When ScCuSeTe (space group R3m) (-4.5% uniaxial strain along [11-20]) is calculated with PBEsol, the ΔE vs. the undeformed cell is 6.382 meV/atom and the uniaxial tensile stress (negative in compression) is -1.584 GPa.
We ran LDA on BaCaTi2O6 (space group Amm2) and found that its calculated E$_{g}$^dir is 2.339 eV.
When WMoNb$_{2}$V$_{4}$Te$_{16}$ (space group Amm2) is calculated with BEEF-vdW, the total magnetic moment per atom is 0.16 Bohr magnetons per atom.
We ran PBEsol on TiAu4 (space group C2/m) and found that its average volume per atom is 16.7 Å3/atom.
When Ba2AlBiO6 (space group Fm-3m) is calculated with SCAN0, the calculated E$_{g}$^dir is 2.374 eV.
We ran PBEsol+DMFT on Mn4PdAl5 (space group P4/mmm) and found that its largest paramagnetic-state d-shell local moment at long times is 2.211 μ_B and its max. instantaneous d moment is 2.729 μ_B.
When MgCu2Ga (space group I-4m2) is calculated with r²SCAN, the average distance from each atom to its closest neighbor is 2.669 Å, the cell parameter a is 3.774 Å, the length of lattice vector c is 7.836 Å and the average of the 12 shortest interatomic distances from the Cu site is 2.703 Å.
We ran HSE06 on Hg$_{2}$Pb$_{2}$Se$_{3}$Te (space group P3m1) and found that its calculated E$_{g}$^dir is 0.444 eV.
We ran PBEsol on In2GaAlO6 (space group Cm, monoclinic) and found that its ε(0) is 14.0.
We ran r²SCAN on Ba$_{3}$SiF$_{2}$ (space group Immm) and found that its D$_{calc}$ is 4.670 g/cc, its average distance from each atom to its closest neighbor is 2.933 Å, its cell parameter a is 4.358 Å, its lattice parameter b is 6.341 Å and its average of the 6 shortest interatomic distances from the F site is 3.001 Å.
We ran HSE06 on 4H-ZnS (space group P63mc) (+1.8% shear strain between [0001] and [1-100]) and found that its calculated E$_{g}$ is 3.31 eV. Experiment gives unstrained ZnS (4H, P63mc) a band gap of 3.85 eV.
We ran WC on orthorhombic ZnGeN$_{2}$ (space group Pna2$_{1}$) and found that its conduction-band effective mass is 0.18 m0.
We ran PBEsol on AlTi$_{2}$C MAX phase (space group P6$_{3}$/mmc) (+2% uniaxial strain along [0001]) and found that its near-Fermi-level density of states (DOS, window half-width ≈ 0.2 eV) is 0.351 states/eV per atom, its ΔE vs. the undeformed cell is 4.432 meV/atom and its uniaxial tensile stress (negative in compression) is 5.094 GPa.
We ran PBEsol on Ba2FePbF6 (space group P4/mmm) and found that its total magnetic moment per atom is 0.25 Bohr magnetons per atom.
When InSb (space group Cmcm) (at 4 GPa) is calculated with PBEsol, the near-Fermi-level density of states (DOS, window half-width ≈ 0.4 eV) is 0.378 states/eV per atom.
We ran GFN1-xTB (tight binding) on 4H-Ag (space group P63/mmc) (+1.5% shear strain between [1-100] and [11-20]) and found that its ΔE vs. the undeformed cell is 0.435 meV/atom and its tangential stress is 0.451 GPa.
We ran SevenNet-l3i5 (machine-learned potential) on Cu$_{3}$YLa$_{2}$O$_{6}$ (space group C2/m) (+1.5% biaxial strain in the (001) plane) and found that its ΔE vs. the undeformed cell is 2.381 meV/atom and its half-trace of the in-plane stress tensor (compression negative) is 1.478 GPa.
We ran PBEsol on Co$_{4}$NbTi (space group F$\bar{4}$3m) and found that its ΔH$_{f}$ is -0.27 eV per atom.
When SnZnRb$_{2}$Te$_{4}$ (space group I$\bar{4}$2m) (-0.5% uniaxial strain along [001]) is calculated with sX-LDA, the conduction-band effective mass is 0.36 m0.
When TiAl3-type InPd$_{3}$ (space group I4/mmm) is calculated with SOGGA, the elastic constant C$_{13}$ is 168.5 GPa, the elastic constant C$_{33}$ is 212.7 GPa, the elastic constant C$_{44}$ is 94.55 GPa, the ν (Hill average) is 0.359, the polycrystalline P-wave velocity is 4.689 km s⁻¹ and the transverse sound velocity v$_{t}$ of the polycrystalline aggregate is 2.201 km s⁻¹.
When Ti$_{3}$ScSi$_{2}$ (space group Fmm2) is calculated with r²SCAN, the ΔH$_{f}$ is -0.63 eV per atom.
When CuIrWTi (space group Pm) is calculated with SevenNet-0 (machine-learned potential) (remark: doubtful: it relaxed to a cell whose proportions differ from the given one's by over 8%; without LO-TO splitting), the top zone-centre optical mode is 261 cm-1.
We ran HSE06 on Ba2ZnF6 (space group I4/mmm) (-3% biaxial strain in the (110) plane, other dimensions held) and found that its average distance from each atom to its closest neighbor is 2.241 Å, its smallest first-neighbour distance of zinc is 1.941 Å and its first-shell Zn bond distance (max.) is 2.038 Å.
When CsCl-type AlIr (at 12 GPa) is calculated with vdW-DF-cx, the average volume per atom is 13.0 Å3/atom.